Computed values

orthorhombic disilicon dinitride oxide (Cmc2_1), (0 1 0) surface, 11.0 Å film; HSE06@PBE; calculated smallest direct gap: 4.758 eV
rhombohedral bismuth arsenide (R3m), (11-20) surface, 16.7 Å film; SCAN; electron affinity χ: 4.5 eV
monoclinic Si2CGe (Cm); r2SCAN meta-GGA; near-Fermi-level density of states (DOS, window half-width ≈ 0.4 eV): 0.079 states/eV per atom
tetragonal Ti2EuBaO6 (P4/mmm); MACE-MPA-0 (machine-learned potential); Hill-averaged shear modulus G_H: 99.47 GPa; Young's modulus (Voigt–Reuss–Hill average): 250.8 GPa; single-crystal elastic constant C11: 316.0 GPa; single-crystal elastic constant C12: 92.45 GPa; single-crystal elastic constant C13: 112.7 GPa; single-crystal elastic constant C33: 304.5 GPa
trigonal ordered WS0.75Se1.25 (P3m1), neutral missing tungsten atom (v(W)) (site 1 of 4), 36-atom cell; PBE+D3(BJ); calculated ε(lowest unoccupied) − ε(highest occupied): 0.000 eV
Pb5S3Se2 (Immm), (010) surface, 9.2 Å film; PET-MAD-S 1.6 (machine-learned potential); E_surf: 0.3 J/m²
trigonal TiHf2S3Se3 (P3m1), arsenic incorporated on the sulfur sublattice (As(S)) (site 3 of 3), 1 in 12; PBE+D3(BJ); calculated ε(lowest unoccupied) − ε(highest occupied): 0.000 eV
trigonal Al2GaP3 (P3m1), (11-20) surface, 3.9 Å film; HSE06@PBE; ionization potential: 6.4 eV
Ga4SeS3 (Cm); r2SCAN+rVV10; hole conductivity effective mass (directional harmonic mean): 0.411 m₀
monoclinic InAl4P3Sb2 (Cm); PET-MAD-S 1.6 (machine-learned potential); bulk elastic modulus: 63 GPa
rhombohedral Ti4C3N (R-3m), neutral missing carbon atom (v(C)) (site 1 of 2), 32-atom cell; DFT (PBEsol); near-Fermi-level density of states (DOS, window half-width ≈ 0.4 eV): 0.272 states/eV per atom
SnPbSTe (Cm), (010) surface, 8.8 Å film; DFT (PBE); electron affinity χ: 3.6 eV
MgZnSi2P4 (P21); DFT (PBE); atomic volume: 20 Å³/atom
monoclinic SnVSe4 (C2/m), nanosheet, 2 layers; PBE+D3(BJ); average nearest-neighbour interatomic distance: 2.527 Å; distance between the outermost atomic planes: 8.972 Å; average interlayer spacing: 5.795 Å
monoclinic Ni3Pt (C2/m), (1 1 0) surface, 8.8 Å film; DFT (PBE); total magnetic moment per atom: 0.6 Bohr magnetons per atom
cubic TaZr3C4 (Pm-3m), hafnium incorporated on the zirconium sublattice (Hf(Zr)), 1 in 12; DFT (PBEsol); substitution energy: -0.2 eV
Ga2Al3P2As3 (Imm2), (100) surface, 4.0 Å film; DFT (PBE); ionization potential: 5.6 eV
monoclinic ordered Hf0.5Zr0.5O2 (P2_1/c); r2SCAN meta-GGA; calculated band gap E_g: 4.2 eV
cubic ordered Sn0.5Ge0.5 (F-43m); DFT (PBEsol); atomic volume: 29 Å³/atom
W2Re (Fmmm), (001) surface, 19.8 Å film; revPBE (remark: doubtful: it includes the strain energy of another functional's geometry); E_surf: 3.3 J/m²
Sb4AsTe4Br, neutral missing tellurium atom (v(Te)) (site 1 of 4) in a sheet, 20-atom cell; HSE06@PBE (remark: doubtful); electron affinity χ: 5.0 eV
trigonal ordered MoS1.25Te0.75 (P3m1), neutral missing sulfur atom (v(S)) (site 4 of 5), 36-atom cell; r2SCAN+D3(BJ); average nearest-neighbor outward relaxation at the defect site: 0.044 Å; maximum host-atom displacement: 0.132 Å
monoclinic NbS2Cl2 (C2/m), nanosheet, 2 layers; PBE0@PBE; electron affinity χ: 3.1 eV
tetragonal Al3As2Bi (I-4m2), (1 0 0) surface, 10.4 Å film; RPBE; electron affinity χ: 4.2 eV